{"compound": "Ba₇I₂F₁₂", "space_group": "P6̄", "method": "DFT-r2SCAN", "K_0 [GPa]": 50}
{"compound": "ordered WSe₁.₅S₀.₅", "space_group": "R3m", "system": "start: r²SCAN", "method": "G₀W₀@r2SCAN", "smallest vertical quasi-particle gap at the G₀W₀ level with an r²SCAN reference [eV]": 1.97, "E_g,dir − E_g (G0W0 on r2SCAN) [eV]": 0.28}
{"compound": "BC9N2", "space_group": "Pm", "method": "r2SCAN+rVV10", "D_calc [g cm⁻³]": 2.25, "energy above the convex hull of competing phases [meV per atom]": 132, "cohesive energy [eV/atom]": 7.21, "DOS at E_F [per eV per atom]": 0.05}
{"compound": "Zr2WRu5B2", "space_group": "P4/mbm", "method": "DFT-r2SCAN", "total magnetic moment per atom [μ_B/atom]": 0.00}
{"compound": "NaLi₂Ti₈Ga₉", "space_group": "P4/nmm", "method": "r2SCAN+rVV10", "D_calc [g cm⁻³]": 5.18, "energy above the convex hull of competing phases [meV per atom]": 19, "cohesive energy [eV/atom]": 4.01, "DOS at E_F [per eV per atom]": 0.52}
{"compound": "2H-CuAlO₂", "method": "DFT-HSE06", "theoretical bandgap [eV]": 3.48}
{"compound": "MgSi₂O₅", "space_group": "Cmme", "system": "(111) surface", "method": "DFT-r2SCAN", "valence band maximum below the vacuum level [eV]": 7.70}
{"compound": "Nb₃AlC₂", "space_group": "P3̄m1", "system": "Vac_Al⁰ defect", "method": "DFT (LDA)", "vacancy-induced change in total magnetic moment [μB]": 0.00}